tetragonal Nb2Sn (I4/mmm) / DFT (r2SCAN) / density 8.80 g/cc / cohesion energy 5.53 eV atom⁻¹ / total density of states (TDOS) at E_F 0.418 per eV per atom
rhombohedral AgGe2SbTe4 (R-3m) / r2SCAN+rVV10 / magnetic moment 0.00 Bohr magnetons per atom
orthorhombic HfTiH3 (Cmmm) / DFT (r2SCAN) / maximum phonon frequency ω_max at the Gamma point (no NAC) 1382 cm⁻¹ / minimum optical vibrational frequency 118 cm⁻¹ / frequency of H vibrating in phase with its periodic images 1230 cm⁻¹
hexagonal VCr2AlC2 (P63/mmc) / time-dependent LDA / TDDFT principal electron energy-loss peak position 24.3 eV
rhombohedral KNa2Cu3As2 (R-3m) / DFT (r2SCAN) / formation energy from the elements -0.41 eV atom⁻¹
orthorhombic Sc2Cr3Si4 (Pnma) / DFT (r2SCAN) / maximum local moment m_max 2.20 μB / magnetization 0.00 T / magnitude of the spin polarisation of the Fermi-level density of states 0.0 %
orthorhombic TlGaAs2 (Pmc21) / r2SCAN+rVV10 / calculated band gap E_g 0.00 eV
Cs2NaAsI6 (Fm-3m) / r2SCAN+rVV10 / density 4.50 g/cc / energy relative to competing phases 48 meV per atom / cohesion energy 2.54 eV atom⁻¹
orthorhombic Y3Co (Pnma) / DFT (r2SCAN) / density 5.12 g/cc / energy relative to competing phases 28 meV per atom / cohesion energy 4.30 eV atom⁻¹ / total density of states (TDOS) at E_F 0.98 per eV per atom
Hf2In5C (R-3m) / r2SCAN+rVV10 / largest plasma energy ħω_p along any direction 5.96 eV / largest minus smallest principal plasma frequency 3.37 eV
tetragonal Sr2CdSi2O7 (P-421m) / DFT (r2SCAN) / average electron effective mass 0.47 m₀
B2O3 (P32) / r2SCAN+rVV10 / static relative permittivity 3.3; vs lab value: B2O3 (amorphous): static permittivity = 3.2 (trace sodium oxide impurity)
cubic Cs2KSbCl6 (Fm-3m) / DFT (r2SCAN) / high-frequency dielectric constant ε_∞ (r2SCAN) 2.87
Mo5GaGe2 (I4/mcm) / DFT (r2SCAN) / calculated band gap E_g 0.00 eV
orthorhombic Pd2PtAg (Cmmm) / DFT (PBEsol) / product λ⟨ω²⟩ of EPC constant and mean square phonon frequency 57 meV² / Allen–Dynes logarithmic average frequency 13.5 meV
tetragonal Cs2SrH2F2 (I4/mmm) / r2SCAN+rVV10 / calculated band gap E_g 3.90 eV